Computed values

When W_Hf in baddeleyite-type hafnium oxide (charge 0, spin 1, about C1 symmetry, nucleus: Hf with 7 O at 2.05 to 2.24 Å, 3.42 Å from the atom with the most spin) is calculated with HSE06, the net unpaired spin inside the atomic Voronoi polyhedron is 0.004 electrons and the d-orbital spin population in the atom's PAW sphere is 0.003 electrons.
When the reaction HCO* → CO* + H* on Ni(111) is calculated with harmonic transition-state theory on RPBE//rev-vdW-DF2, the decadic logarithm of the forward rate coefficient in s⁻¹ at 200 °C is 11.2, the decadic logarithm of the forward rate coefficient in s⁻¹ at 300 °C is 11.6, the decadic logarithm of the forward rate coefficient in s⁻¹ at 400 °C is 11.8 and the 300 °C reverse rate constant per site at unit coverages, log10(k/s⁻¹) is -0.9.
When the gas-phase dissociative ionization e⁻ + Al(vinyl)Cl → Al(vinyl)⁺ + Cl + 2 e⁻ is calculated with B2GP-PLYP-D3(BJ)//ωB97X-D3(BJ) (remark: not checked against measurements), the thermodynamic threshold energy at 0 K is 11.31 eV.
We ran HSE06 on r2SCAN geometries on a Ga atom (neighbours O at 1.90, 1.90, 1.92, 1.99 and 2.00 Å; nearest metal Ga at 2.84 Å; 3.65 Å from the defect) at an O vacancy (charge +1; the missing O was bonded to 3 Ga; nearest metals Ga at 1.7 Å, Ga at 2.1 Å, Ga at 2.4 Å, Ga at 2.6 Å and Ga at 3.3 Å) in amorphous Ga2O3 (remark: not checked against measurements; a learned potential made the glass; this method's Ga and In couplings were 30 to 70% too small in two measured radicals; the isotropic part lacks core polarization; this form is never the stable one in HSE06) and found that its ⁶⁹Ga Fermi-contact hyperfine constant is 31.4 MHz, its smallest-magnitude ⁶⁹Ga A-tensor principal value is 29.9 MHz, its principal ⁶⁹Ga HFCC (middle in magnitude) is 30.3 MHz and its ⁶⁹Ga hyperfine principal value (largest in magnitude) is 34.1 MHz.
We ran HSE06 on Na_Al in aluminum antimonide (AlSb) (with the pure elements as reservoirs) (remark: not checked against measurements) and found that its formation energy (EF = Eg/2) is 1.63 eV, its equilibrium charge state for a mid-gap Fermi level is -2 e, its defect formation energy at the valence band maximum (q = 0) is 2.32 eV, its defect formation energy at the valence band maximum (q = -1) is 2.67 eV and its defect formation energy at the valence band maximum (q = -2) is 3.39 eV.
We ran r2SCAN+rVV10 on the reaction AsH3(g) → AsH2* + H* (dissociative adsorption) at the two atoms of one dimer (bare Si and bare Si) on clean Si(001)-(2×1) with one top-layer C neighbour that is not bonded to the reaction site, at the nearest like site (2.36 nm² cell) and found that its d(As-Si) of the new bond, product is 2.38 Å and its d(H-Si) of the new bond, product is 1.49 Å.
We ran r2SCAN ΔSCF on r2SCAN+rVV10 geometries on a Si atom (in C6H15O3Si; bonded to H and 3 O) of reacted Si(OEt)4 (split into C6H15O3Si (on Si) and C2H5O (on Si)) on clean (100) surface of silicon with p(2×2) ordering of buckled dimers (coverage 0.85 per nm²) (remark: its lab check passed, but had no case like this; other products may be lower) and found that its binding energy Eb of the silicon 2p3/2 level with respect to the vacuum level of the surface without adsorbates (calibrated to one measured line) is 108.19 eV, its Si 2p3/2 core-level shift with respect to the substrate line is 3.94 eV, its initial-state contribution to the Si 2p3/2 core-level shift relative to the substrate peak is 2.05 eV and its screening component of the substrate-referenced silicon 2p3/2 binding-energy shift is 1.89 eV.
When an O atom (bonded to 2 Ga and 1 Zn; 2.53 Å from the defect) at an O vacancy holding two H (charge +2; as one H on metal and a hydroxyl; the missing O was bonded to 3 Ga; nearest metals Ga at 1.6 Å, Ga at 2.0 Å, Ga at 2.3 Å, Zn at 3.1 Å and Ga at 3.2 Å) in amorphous GaZnO_x (Ga/Zn = 2/1) is calculated with r2SCAN (remark: such values missed their lab check; a learned potential made the glass), the ¹⁷O quadrupole coupling C_Q (eQV_zz/h) is 5.70 MHz and the EFG tensor asymmetry is 0.78.